Simulation summary

Within r2SCAN+rVV10, a-Hf-Si-Ta-O (cation ratio Hf:Si:Ta = 85:10:5) (remark: a learned potential made the glass) is found to have a mass per unit volume of 8.908 g/cm^3, a modulus of elasticity of 152.474 GPa, a mean cationic coordination number ⟨CN⟩ of 6.217, an average bond length of 2.071 Å and a formation energy per atom (E_form) of -3.613 eV atom⁻¹.
a-(Al0.54Sc0.28La0.18)2O3 was studied in r2SCAN+rVV10 (remark: a learned potential made the glass), where its mass per unit volume equals 4.039 g/cm^3, its modulus of elasticity equals 113.224 GPa, its mean cationic coordination number ⟨CN⟩ equals 5.267, its average bond length equals 2.064 Å and its formation energy per atom (E_form) equals -3.485 eV atom⁻¹.
Within r2SCAN+rVV10, amorphous Lu2O3 (remark: a learned potential made the glass) is found to have a volumetric mass density of 9.27 g/cm^3.
a-Sn-Al-In-O (cation ratio Sn:Al:In = 59:27:14) was studied in r2SCAN+rVV10 (remark: a learned potential made the glass), where its mass per unit volume equals 5.920 g/cm^3, its modulus of elasticity equals 142.794 GPa, its mean cationic coordination number ⟨CN⟩ equals 5.519, its average bond length equals 2.021 Å and its formation energy per atom (E_form) equals -2.113 eV atom⁻¹.
Within r2SCAN+rVV10, amorphous Nb46Hf33Ti21 oxide (remark: a learned potential made the glass) is found to have a mass per unit volume of 5.813 g/cm^3, a modulus of elasticity of 100.114 GPa, a mean cationic coordination number ⟨CN⟩ of 5.951, an average bond length of 2.013 Å and a formation energy per atom (E_form) of -3.196 eV atom⁻¹.
Within r2SCAN+rVV10, a-Sn-Ga-Zn-O (cation ratio Sn:Ga:Zn = 51:39:10) (remark: a learned potential made the glass) is found to have a volumetric mass density of 6.03 g/cm^3.
a-Te-Se-Ge-In (31 at.% Se, 26 at.% Ge and 8 at.% In, balance Te) was studied in r2SCAN+rVV10 (remark: a learned potential made the glass), where its mass per unit volume equals 5.093 g/cm^3, its modulus of elasticity equals 21.261 GPa, its mean coordination equals 2.837, its average bond length equals 2.592 Å and its formation energy per atom (E_form) equals -0.133 eV atom⁻¹.
Within r2SCAN+rVV10, a-Zr-La-Hf-O (cation ratio Zr:La:Hf = 37:36:27) (remark: a learned potential made the glass) is found to have a volumetric mass density of 6.82 g/cm^3.
Within r2SCAN+rVV10, a-Zr-Y-O (cation ratio Zr:Y = 88:12) (remark: a learned potential made the glass) is found to have a volumetric mass density of 5.62 g/cm^3.
Within r2SCAN+rVV10, a-Si-Al-P-O (cation ratio Si:Al:P = 82:10:8) (remark: a learned potential made the glass) is found to have a volumetric mass density of 2.30 g/cm^3.
Within r²SCAN, TaY metallic glass (remark: a learned potential made the glass) is found to have a volumetric mass density of 8.82 g/cm^3.
Within r2SCAN+rVV10, a-Ge-Te-Sb (30 at.% Te and 25 at.% Sb, balance Ge) (remark: a learned potential made the glass) is found to have a volumetric mass density of 5.60 g/cm^3.
amorphous Hf77Zr13Lu5Si5 oxide was studied in r2SCAN+rVV10 (remark: a learned potential made the glass), where its mass per unit volume equals 8.544 g/cm^3, its modulus of elasticity equals 138.339 GPa, its mean cationic coordination number ⟨CN⟩ equals 6.302, its average bond length equals 2.102 Å and its formation energy per atom (E_form) equals -3.668 eV atom⁻¹.
a-Sn-Ge-In-Zn-O (cation ratio Sn:Ge:In:Zn = 48:20:16:16) was studied in r2SCAN+rVV10 (remark: a learned potential made the glass), where its volumetric mass density equals 6.17 g/cm^3.
a-Se-Ge-In (19 at.% Ge and 11 at.% In, balance Se) was studied in r2SCAN+rVV10 (remark: a learned potential made the glass), where its mass per unit volume equals 4.563 g/cm^3, its modulus of elasticity equals 17.571 GPa, its mean coordination equals 2.773, its average bond length equals 2.476 Å and its formation energy per atom (E_form) equals -0.255 eV atom⁻¹.
Within a learned potential, a-Si-Al-Ti-O (cation ratio Si:Al:Ti = 65:27:8) is found to have a density (d) of 2.351 g/cm^3, a total atom concentration of 68.501 atoms/nm³ and a mean cationic coordination number of 4.088.